Co5Ni (001) in P2/m, 12.0 Å film by LDA (remark: doubtful: it includes the strain energy of another functional's geometry) => E_surf 2.81 J/m²
ZnSiN2 (11-20) in R3m, 4.6 Å film by GGA-PBE (remark: doubtful: it includes the strain energy of another functional's geometry) => E_surf 1.27 J/m²
orthorhombic perovskite BaZrS3 (100), 14.2 Å film by PET-OMAD-S (machine-learned potential) => E_surf 0.56 J/m²
WMoSi4 in C2/m, (100) surface, 3.9 Å film by GGA-PBE => E_surf 2.34 J/m²
Ag3Pt (111) in Pm-3m, 6.9 Å film by GGA-PBE (remark: doubtful: it includes the strain energy of another functional's geometry) => E_surf 0.84 J/m²
purple gold (Al2Au), (111) face, 6.9 Å film by MACE-MPA-0 (machine-learned potential) => E_surf 0.89 J/m²
Zr2Ag in I4/mmm, (001) surface, 12.1 Å film by EAM (force field) => E_surf 1.96 J/m²
Pt2GeSi (010) in P2_1/m, 5.5 Å film by GGA-PBE (remark: doubtful: it includes the strain energy of another functional's geometry) => E_surf 1.29 J/m²
InGa2As3 (110) in Cmc2_1, 12.0 Å film by GGA-PBEsol => E_surf 0.52 J/m²
Al2PAs (100) in P-4m2, 13.9 Å film by LDA (remark: doubtful: it includes the strain energy of another functional's geometry) => E_surf 1.00 J/m²
GaAlN2 (11-20) in P3m1, 7.8 Å film by LDA => E_surf 2.34 J/m²
ZnCd2Hg3S3Te3 in Cm, (010) surface, 13.0 Å film by r2SCAN+rVV10 (remark: doubtful: it includes the strain energy of another functional's geometry) => E_surf 0.31 J/m²
Zr3CN2 in P-3m1, (10-10) surface, 5.6 Å film by LDA (remark: doubtful: it includes the strain energy of another functional's geometry) => E_surf 3.17 J/m²
scheelite-type ZrSiO4 (001), 8.0 Å film by MACE-MPA-0 (machine-learned potential) => E_surf 0.82 J/m²
ZrPtGe (110) in F-43m, 6.5 Å film by GGA-PBE (remark: doubtful: it includes the strain energy of another functional's geometry) => E_surf 1.87 J/m²
NbWC (11-20) in P3m1, 6.2 Å film by MACE-MPA-0 (machine-learned potential) => E_surf 2.76 J/m²
TaNbAsP (010) in Pc, 14.5 Å film by SevenNet-l3i5 (machine-learned potential) => E_surf 1.52 J/m²
Pb3SSeTe in P3m1, (11-20) surface, 4.4 Å film by GGA-PBEsol (remark: doubtful: it includes the strain energy of another functional's geometry) => E_surf 0.25 J/m²
B2 ScAg (110) in Pm-3m, 4.9 Å film by r2SCAN+rVV10 (remark: doubtful: it includes the strain energy of another functional's geometry) => E_surf 1.38 J/m²
ZrTiO4 (001) in P2/c, 5.1 Å film by SevenNet-0+D3(BJ) (machine-learned potential) => E_surf 1.15 J/m²
Ti4NbN5 in I4/m, (100) surface, 10.2 Å film by r²SCAN (remark: doubtful: it includes the strain energy of another functional's geometry) => E_surf 1.93 J/m²
AuCuSn2 (11-20) in P-6m2, 8.6 Å film by GGA-PBE => E_surf 0.68 J/m²
MgZn2O3 (11-20) in P3m1, 8.1 Å film by MACE-MPA-0 (machine-learned potential) => E_surf 1.08 J/m²
Si3CGe2 (100) in Imm2, 3.6 Å film by GGA-PBE => E_surf 0.76 J/m²